Crystal; Space group; Theory; Largest local magnetic moment (spin contribution) [μ_B]
VNa2I3F; Immm; r2SCAN meta-GGA; 2.362